Simulation summary

When Cu5Al (P-62m) is calculated with r²SCAN, the R(450 nm) is 58 %, the R(550 nm) is 75 %, the R(633 nm) is 84 % and the R(650 nm) is 84 %.

When Hf2Pd2In (P4/mbm) is calculated with r²SCAN, the R(450 nm) is 52 %, the R(550 nm) is 52 %, the R(633 nm) is 53 % and the R(650 nm) is 54 %.